Formula; System; Method; Number of surviving N vacancies; Number of surviving Si vacancies; Number of displaced atoms remaining (interstitial, off-site or antisite); N_repl (same-species replacements); Final displacement of the primary knock-on atom [Å]
Si3N4; silicon recoil atom, β-Si3N4 structure, bonded to 4 N, 182-atom cell at 0 K, kicked along [0.18 -0.36 0.18 -1], 49° from pointing at a bonded neighbour, on a line that passes 0.8 Å from the Si atom 4.1 Å ahead, one trajectory after a recoil of 67.5 eV; r2SCAN molecular dynamics; 0.00; 1; 2; 1; 4.4